First-principles data

With rev-vdW-DF2, we obtain for HCl adsorbed on Al-terminated D023-ZrAl3(110) a r(Cl–H) within the adsorbate of 1.32 Å.